Calculated properties

The reaction C2H4(g) → C2H4* (addition to dangling bonds; one C atom bonds to each site) at the two atoms of one dimer (bare Si and bare Si) on (2×1)-reconstructed Si(001) slab with the remaining surface sites capped by Cl atoms (simulation cell of area 2.36 nm²) was studied in r2SCAN+rVV10 (remark: not checked against measurements), where its adsorption energy prior to reaction (negative values indicate binding) equals -1.00 eV and its final-state energy referenced to the separated reactants equals -2.62 eV.